First-principles data

| Crystal | Symmetry | Theory | Remark | Result |
|---|---|---|---|---|
| magnesium lead oxide Mg2PbO4 | Fd-3m | SevenNet-0 (machine-learned potential) | - | volume 12 Å³ per atom |
| V2CuAl | I4/mmm | HSE | doubtful: it includes the strain energy of another functional's geometry | formation energy -0.2 eV per atom |
| Sc-Zr-Ru-Rh compound ScZrRuRh | P4mm | r²SCAN | - | phonon-limited resistivity at 300 K 12 μΩ cm |
| Ta-Ir-Rh-Zn compound TaIrRhZn | Imm2 | HSE | - | volume 15 Å³ per atom |